Q: What does G0W0 from HSE06 give for LiNi₃O₄ [C2/m]?
A: The minimum direct quasiparticle gap within a single spin channel (G_0W_0, HSE06 starting point) is 2.44 eV, the spin splitting of the conduction band edge (HSE06+G0W0) is 0.66 eV, the HSE06+G0W0 band gap is 1.97 eV and the splitting between majority- and minority-spin valence band edges in HSE06-based G0W0 is 0.37 eV.

Q: What does G0W0 from HSE06 give for ScTiO₃ [R3̄]?
A: The minimum direct quasiparticle gap within a single spin channel (G_0W_0, HSE06 starting point) is 2.83 eV, the spin splitting of the conduction band edge (HSE06+G0W0) is 0.00 eV, the HSE06+G0W0 band gap is 2.77 eV and the splitting between majority- and minority-spin valence band edges in HSE06-based G0W0 is 0.00 eV.